- Zn2Cr3AlSe8 (space group R-3m), neutral Cu interstitial, 28-atom cell: PBEsol+DMFT maximum PM-phase persistent d-shell moment 3.648 μ_B, max. instantaneous d moment 3.810 μ_B
- ScAlO3 perovskite (space group Pnma, #62), molybdenum dopant on an aluminum site, 1-in-8 replacement: r2SCAN ΔE_sub 4.96 eV